First-principles data

PET-MAD-S 1.6 (machine-learned potential) run on Lu2 Sb1 Te1 (Fd-3m) finished: lowest Γ-point phonon frequency excluding acoustic modes (imaginary reported as negative) = 20.65 1/cm
SevenNet-0 (machine-learned potential) run on Ga4 H4 Na3 Rb1 (Pm) finished: lowest Γ-point phonon frequency excluding acoustic modes (imaginary reported as negative) = 49.84 1/cm
r2SCAN meta-GGA run on Ge1 O3 Si1 (P2/c), keeping the SnSiO3 lattice finished: lowest Γ-point phonon frequency excluding acoustic modes (imaginary reported as negative) = 41.77 1/cm
r2SCAN meta-GGA run on ordered Ge0.5Si0.5O2 (I41md), -3% equibiaxial strain in (001) finished: lowest Γ-point phonon frequency excluding acoustic modes (imaginary reported as negative) = 188.1 1/cm, ε∞ (isotropic average) = 3.568, long-wavelength index of refraction (isotropic average) = 1.889, ne − no = 0.089
PET-OMat-S (machine-learned potential) run on Al1 Cd8 (I4/mmm) finished: lowest Γ-point phonon frequency excluding acoustic modes (imaginary reported as negative) = 32.50 1/cm
DFT (PBEsol) run on Al5PAs4 (Imm2) finished: lowest Γ-point phonon frequency excluding acoustic modes (imaginary reported as negative) = 74.31 1/cm
DFT (PBEsol) run on Al2 C2 Cr3 Hf1 (P3m1) finished: lowest Γ-point phonon frequency excluding acoustic modes (imaginary reported as negative) = 84.93 1/cm
HSE06+D3(BJ) run on C13H16Ru (P-1), pressure: 6 GPa (remark: doubtful: the cell isn't fully relaxed) finished: lowest Γ-point phonon frequency excluding acoustic modes (imaginary reported as negative) = 66.51 1/cm
r2SCAN meta-GGA run on B20 iron monosilicide, pressure: 8 GPa finished: lowest Γ-point phonon frequency excluding acoustic modes (imaginary reported as negative) = 240.3 1/cm
PET-OMat-S (machine-learned potential) run on As2 Cl1 In1 Se4 (C2/m) finished: lowest Γ-point phonon frequency excluding acoustic modes (imaginary reported as negative) = -65.83 1/cm
SevenNet-l3i5 (machine-learned potential) run on Sn7Ge7Si2 (P3m1) finished: lowest Γ-point phonon frequency excluding acoustic modes (imaginary reported as negative) = 19.08 1/cm
DFT (PBEsol) run on Ba2 O6 Sc1 Ta1 (P4/mmm), -0.5% [001] uniaxial strain finished: lowest Γ-point phonon frequency excluding acoustic modes (imaginary reported as negative) = -59.87 1/cm
r2SCAN meta-GGA run on ordered Mg0.75Hg0.25Se (Pmm2) finished: lowest Γ-point phonon frequency excluding acoustic modes (imaginary reported as negative) = 30.52 1/cm
PET-MAD-S 1.6 (machine-learned potential) run on Hg3Mg3SSe5 (P3m1) finished: lowest Γ-point phonon frequency excluding acoustic modes (imaginary reported as negative) = 20.73 1/cm
MACE-MPA-0 (machine-learned potential) run on Au3 Ca1 Ga1 (I4mm) finished: lowest Γ-point phonon frequency excluding acoustic modes (imaginary reported as negative) = 32.55 1/cm
MACE-MPA-0 (machine-learned potential) run on Fe3 Zn1 (Immm) finished: lowest Γ-point phonon frequency excluding acoustic modes (imaginary reported as negative) = 114.9 1/cm
DFT-LDA run on Co4 Ga1 (I4/m) finished: lowest Γ-point phonon frequency excluding acoustic modes (imaginary reported as negative) = 182.3 1/cm
r2SCAN meta-GGA run on Ag3 La4 Rh1 (Pmm2) finished: lowest Γ-point phonon frequency excluding acoustic modes (imaginary reported as negative) = 23.59 1/cm
r2SCAN meta-GGA run on Ge1 La1 Zn1 (P63/mmc) finished: lowest Γ-point phonon frequency excluding acoustic modes (imaginary reported as negative) = 70.78 1/cm
MACE-MPA-0 (machine-learned potential) run on Hf1 Ni1 Si4 Zr2 (Pm) finished: lowest Γ-point phonon frequency excluding acoustic modes (imaginary reported as negative) = 90.24 1/cm
DFT (PBEsol) run on As2 Ga5 P2 Sb1 (C2) finished: lowest Γ-point phonon frequency excluding acoustic modes (imaginary reported as negative) = 82.06 1/cm
rVV10 run on C20H18F2N2O4 (P-1), at 0.5 GPa finished: lowest Γ-point phonon frequency excluding acoustic modes (imaginary reported as negative) = 47.82 1/cm
rVV10 run on C10H10Cl2HgN6O2 (P-1), pressure: 1.5 GPa finished: lowest Γ-point phonon frequency excluding acoustic modes (imaginary reported as negative) = 22.10 1/cm
r2SCAN meta-GGA run on Pd4Ir4Si3Ge (I4mm) finished: lowest Γ-point phonon frequency excluding acoustic modes (imaginary reported as negative) = -44.96 1/cm
DFT (PBEsol) run on Cu5 Rh1 (P2/m) finished: lowest Γ-point phonon frequency excluding acoustic modes (imaginary reported as negative) = 86.31 1/cm
PET-MAD-S 1.6 (machine-learned potential) run on Be1 Cd1 Pb2 Sn4 Te8 (Fmmm) finished: lowest Γ-point phonon frequency excluding acoustic modes (imaginary reported as negative) = -164.2 1/cm
DFT (PBEsol) run on B2 Ir3 U1 (P6/mmm), +0.5% [0001] uniaxial strain finished: lowest Γ-point phonon frequency excluding acoustic modes (imaginary reported as negative) = 75.11 1/cm
DFT (PBEsol) run on Al1 Mo8 (I4/mmm) finished: lowest Γ-point phonon frequency excluding acoustic modes (imaginary reported as negative) = 132.8 1/cm
PET-MAD-S 1.6+D3(BJ) (machine-learned potential) run on K1 Na1 Rb1 Sb1 (P-6m2) finished: lowest Γ-point phonon frequency excluding acoustic modes (imaginary reported as negative) = 39.10 1/cm
MACE-MPA-0 (machine-learned potential) run on Ag7Cu (P4/mmm) finished: lowest Γ-point phonon frequency excluding acoustic modes (imaginary reported as negative) = 40.93 1/cm
PET-OMAD-S+D3(BJ) (machine-learned potential) run on Au1 Cl4 Cs5 (C2/m) finished: lowest Γ-point phonon frequency excluding acoustic modes (imaginary reported as negative) = 29.44 1/cm
HSE06 hybrid DFT run on Ga2 La1 Zn4 (Cmmm) finished: lowest Γ-point phonon frequency excluding acoustic modes (imaginary reported as negative) = 56.37 1/cm